Simulation summary

The band of the C-C stretch of CH3 bonded to C (mixed with the C-C stretch of CH2 bonded to C and Si; one mode per cell) at the reacting site before the step O-H* + O-Si(nPr)Cl2* → (O)2Si(nPr)Cl* + HCl (earlier: Si(nPr)Cl3 binds at O-H and loses Cl as HCl) on SiO2 (amorphous, surface OH: 4.1 nm⁻²) (supercell cross-section 1.5 nm²) was studied in DFT-PBEsol (remark: one small patch, and a learned potential made the glass), where its average bond length for the stretching mode equals 1.521 angstrom.